First-principles data

We ran r²SCAN+rVV10 on the band of the O-H stretch of OH bonded to Ga and In (one mode per cell) at the reacting site after the step O-SiH2(NEt2)* + H2O → O-SiH2(OH)* + HNEt2 (earlier: SiH2(NEt2)2 binds at O-H and loses NEt2 as HNEt2) on amorphous InGaZnO₄ surface with 6.9 OH groups per nm² (cell area 1.2 nm²) (remark: such values missed their lab check in r2SCAN+rVV10; one small patch, and a learned potential made the glass; the product may have lower forms) and found that its harmonic vibrational frequency is 3807 cm^-1, its ν_anh (Morse estimate) is 3620 cm^-1 and its harmonic frequency with H replaced by D is 2772 cm^-1.
When the band of the wag of H bonded to two B (mixed with the twist of BH2 bonded to B and N; wag of BH2 bonded to B and N; one mode per cell) at the reacting site after the step N-H* + B2H6 → N-B2H5* + H2 on β-Si₃N₄(0001) with NH₂ and NH coverages of 6.0 and 6.0 nm⁻² (cell area 1.5 nm²) is calculated with rev-vdW-DF2 (remark: such values missed their lab check in r2SCAN+rVV10; the product may have lower forms), the harmonic vibrational frequency is 1046 cm^-1.
We ran PBEsol on the band of the O-H stretch of OH bonded to two Hf (one mode per cell) at the reacting site before the step O-H* + (O)2HfCl2* → (O)3HfCl* + HCl (earlier: HfCl4 binds at O-H and loses Cl as HCl, then the grafted group loses Cl as HCl to another O-H; one surface proton had also moved) on hydroxylated monoclinic HfO₂(001) slab carrying 7.6 bridging OH groups per square nanometer (cell area 1.1 nm²) (remark: such values missed their lab check in r2SCAN+rVV10) and found that its harmonic vibrational frequency is 3705 cm^-1.
We ran PBEsol on the band of the bend of SiH bonded to two N and O (the lower in wavenumber of 2 such; one mode per cell) at the reacting site after the step O-SiMe3* + SiH(NMe2)3 → O-SiH(NMe2)2* + SiMe3(NMe2) (earlier: SiMe3(NMe2) binds at O-H and loses NMe2 as HNMe2) on α-cristobalite SiO2(101) with 4.9 single silanols per nm² (1.6 nm² cell) (remark: such values missed their lab check in r2SCAN+rVV10; the product may have lower forms) and found that its harmonic vibrational frequency is 794 cm^-1.
We ran r²SCAN+rVV10 on the band of the symmetric Si-Cl stretch of Cl bonded to Si (mixed with the motion of the slab's own bonds; Si-Si stretch of Si bonded to three Cl and Si; the lower in wavenumber of 2 such; one mode per cell) at the reacting site after the step SiCl4(g) → SiCl3* + Cl* (at two bonded surface atoms (bare Si and bare Si)) on H/Si(110) (H-capped everywhere but the reacting site) (cell area 1.3 nm²) (remark: the product may have lower forms; less sure, as it couples to atoms that were held) and found that its harmonic vibrational frequency is 384 cm^-1 and its harmonic frequency with H replaced by D is 383 cm^-1.
We ran PBEsol at r²SCAN's lattice on Sc on Si's site next to interstitial O in 4H-SiC in P63mc (4H polytype, charge -1, Cs symmetry, local vibrational mode: the 3rd highest of 3, in a phonon gap) (remark: its lab check passed, but had no case like this) and found that its harmonic frequency is 642 cm^-1.
We ran r²SCAN+rVV10 on the band of the Ru-O stretch of O bonded to Hf and three Ru (3 modes per cell) at the reacting site after the step Hf(NMe2)4 → Hf(NMe2)3* + NMe2* on Ru(0001) with a (2×2) O adlayer at quarter-monolayer coverage in hcp hollows (cell area 1.0 nm²) (remark: such values missed their lab check in r2SCAN+rVV10; the product may have lower forms) and found that its harmonic freq. (intensity-weighted avg.) is 497 cm^-1 and its harmonic frequency with H replaced by D is 498 cm^-1.
When the band of the rock of AsH2 bonded to Ge (one mode per cell) at the reacting site after the step AsH3(g) → AsH2* + H* (at the two atoms of one dimer (bare Ge and bare Ge)) on clean Ge(001)-2×1 (2.6 nm² cell) is calculated with rev-vdW-DF2 (remark: the product may have lower forms), the harmonic vibrational frequency is 584 cm^-1.
When the C-O pair (C_As–O_As) in zinc-blende aluminum arsenide in F4̄3m, cubic (charge 0, Cs symmetry, local vibrational mode: the 4th highest of 12 found about its light atoms) is calculated with r2SCAN (remark: further local modes may be missing), the harmonic frequency is 463 cm^-1 and the harmonic wavenumber after ¹⁶O → ¹⁸O isotopic substitution of the defect's oxygen is 444 cm^-1.
When the band of the bend of OH bonded to two Al (the lower in wavenumber of 2 such; 2 modes per cell) at the reacting site before the step O-H* + Ru(EtCp)2 → O-Ru(EtCp)* + EtCpH on hydroxylated α-Al2O3(0001), with 15.3 bridging OH per nm² (1.4 nm² cell) is calculated with rev-vdW-DF2 (remark: such values missed their lab check in r2SCAN+rVV10; less sure, as it couples to atoms that were held), the harmonic freq. (intensity-weighted avg.) is 773 cm^-1.
When the Na-H pair (Na_Cu–Hᵢ) in cubic dicopper oxide (Cu₂O) in Pn3̄m, cubic (charge +1, C1 symmetry, local vibrational mode: the 2nd highest of 6, a bend or wag of H across its bond to O) is calculated with PBEsol at r²SCAN's lattice (remark: the structure may be metastable in r2SCAN), the harmonic frequency is 801 cm^-1.
We ran rev-vdW-DF2 on the band of the bend of OH bonded to Hf and Zr (mixed with the bend of OH bonded to Hf and two Zr; the highest in wavenumber of 3 such; one mode per cell) at the reacting site after the step O-HfCl3* + H2O → O-HfCl2(OH)* + HCl (earlier: HfCl4 binds at O-H and loses Cl as HCl) on hydroxylated monoclinic ZrO₂(1̄11) slab carrying 4.5 bridging OH groups per square nanometer (cell area 1.3 nm²) (remark: such values missed their lab check in r2SCAN+rVV10; the product may have lower forms) and found that its harmonic vibrational frequency is 846 cm^-1.
We ran r²SCAN+rVV10 on the band of the symmetric Si-C stretch of CH3 bonded to Si (one mode per cell) at the reacting site before the step SiMe3* → SiMe2* + Me* (earlier: SiMe3(NMe2) dissociates at its bond to NMe2) on clean Ir(111) (cell area 1.0 nm²) (remark: such values missed their lab check in r2SCAN+rVV10) and found that its harmonic vibrational frequency is 617 cm^-1 and its harmonic frequency with H replaced by D is 554 cm^-1.
We ran RPBE at r²SCAN's lattice on the Cu-Si pair (Cu_Zn–Si_Zn) in wurtzite zinc(II) oxide (charge +2, C1 symmetry, local vibrational mode: the 2nd highest of 4) (remark: its lab check passed, but had no case like this) and found that its harmonic frequency is 813 cm^-1.
When the Hf-Si pair (Hf_Y–Si_Y) in bixbyite yttrium(III) oxide (charge 0, C1 symmetry, local vibrational mode: the highest of 3) is calculated with r2SCAN (remark: its lab check passed, but had no case like this), the harmonic frequency is 758 cm^-1, the harmonic frequency with the defect's ²⁸Si replaced by ³⁰Si is 748 cm^-1 and the ¹⁸O-labelled mode wavenumber in the harmonic approximation (label replacing one ¹⁶O at 1.70 Å from the Si of the defect) is 745 cm^-1.
When a gain peak (mostly the rock of CH3 bonded to C; the higher in wavenumber of 2 such) in the infrared difference spectrum (after less before, reacting groups only, field normal to the surface, 20 cm-1 line width) of the step AlMe2(OiPr) → AlMe(OiPr)* + Me* on bare Mo(110) (1.1 nm² cell) is calculated with r²SCAN+rVV10 (remark: such values missed their lab check in r2SCAN+rVV10; the product may have lower forms), the harmonic vibrational frequency is 1186 cm^-1.